Simulation summary

a shorted capacitor of polar (Pca21) Hf0.5Zr0.5O2 (001) between O-ended RuO2(100) electrodes, 8 cation planes thick, ordered alloy, rutile RuO2 strained to fit the film, abrupt single-domain model, polarization counted from cubic fluorite, with 1 O removed for each outermost cation at its top interface, polarized away from the top interface, planes counted from the interface that the polarization points away from by r2SCAN+rVV10 (remark: not checked against measurements; an electrode reconstructed) -> out-of-plane polar off-centering of cations relative to anions in cation plane 2 0.29 angstrom, out-of-plane polar off-centering of cations relative to anions in cation plane 3 0.27 angstrom, out-of-plane polar off-centering of cations relative to anions in cation plane 4 0.27 angstrom, out-of-plane polar off-centering of cations relative to anions in cation plane 5 0.27 angstrom, out-of-plane polar off-centering of cations relative to anions in cation plane 6 0.27 angstrom, out-of-plane polar off-centering of cations relative to anions in cation plane 7 0.26 angstrom